First-principles data

When MnFe3Pt2Pd2 (Pmmm, no. 47) ([100] axis strained uniaxially by +2.4%) is calculated with PBEsol, the electronic density of states near the Fermi level (within about 0.2 eV) is 1.180 states/eV per atom, the degree of spin polarisation around EF is -37.06 % and the maximum site-projected spin moment is 3.114 μB.